First-principles data

When K4NaI5 [R-3m] is calculated with r2SCAN+rVV10, the bulk elastic modulus is 15 GPa.

We ran r²SCAN on Ba6Ga5O [R-3c, #167] and found that its bulk elastic modulus is 32 GPa.

When C20H20Cl2MnN4O2 [P-1, #2] is calculated with r2SCAN+rVV10, the bulk elastic modulus is 16 GPa.

We ran r2SCAN+rVV10 on Ba2Bi3 [Immm, #71] and found that its bulk elastic modulus is 37 GPa.

We ran r²SCAN on Pd7Ge [Fm-3m] and found that its bulk elastic modulus is 183 GPa.

We ran r²SCAN on CsCl-type LaTl [Pm-3m] and found that its bulk elastic modulus is 52 GPa.

We ran r²SCAN on TiAuIn2 [P4/mmm, #123] and found that its bulk elastic modulus is 97 GPa.

We ran r²SCAN on Sc2Mn3Ni [C2/m, #12] and found that its bulk elastic modulus is 75 GPa.

We ran r²SCAN on Y5Sc4Ir4 [I4/m] and found that its bulk elastic modulus is 88 GPa.

We ran r²SCAN on Sr4Ag3Ga [Pmm2, #25] and found that its bulk elastic modulus is 30 GPa.

When ZrRuIrAl [F-43m, #216] is calculated with r²SCAN, the bulk elastic modulus is 221 GPa.

We ran r²SCAN on HgZn3O4 [Pmn2_1, #31] and found that its bulk elastic modulus is 134 GPa.

When ZrPdAuAl [P6_3mc, #186] is calculated with r²SCAN, the bulk elastic modulus is 156 GPa.

We ran r²SCAN on Rh7Sb [Fm-3m, #225] and found that its bulk elastic modulus is 253 GPa.

We ran r²SCAN on PrNiGe2 [Cmcm, #63] and found that its bulk elastic modulus is 104 GPa.

When NdHo3S6 [P2_1/m, #11] is calculated with r²SCAN, the bulk elastic modulus is 79 GPa.